We ran r2SCAN+rVV10 on Ta2NbWCo8 (space group P3m1) and found that its density of states within about 0.4 eV of the Fermi level is 1.137 states/eV per atom, its spin polarisation near the Fermi level is -22.47 % and its largest spin moment on one atom is 1.803 μB.
We ran r2SCAN+SOC on Pt8PdAl2(001) (space group C2/m) (d_slab = 11.9 Å) (remark: doubtful: it includes the strain energy of another functional's geometry) and found that its surface energy is 1.95 J/m².